Calculated properties

SiH2Cl2/β-Si3N4(10-10) (clean surface) (coverage 0.76 per nm², intact) was studied in r²SCAN+rVV10 (remark: at best metastable, as a reacted form is lower in r2SCAN+rVV10), where its shortest bond length between an Cl atom of the adsorbate and an Si atom of the surface equals 2.26 Å, its largest change in Si–Cl bond distance upon adsorption equals 0.233 Å and its largest change in Si–H bond distance upon adsorption equals -0.012 Å. aqueous [VO(C2O4)(H2O)3] (octahedral, doublet, ligand bound by 2 carboxyl O; ligand, in any protonation state: oxalate) was studied in ωB97M-V/SMD//B3LYP-D4 with 12 explicit outer waters, where its total intrinsic atomic orbital (IAO) charge on the outer waters equals 0.24 e.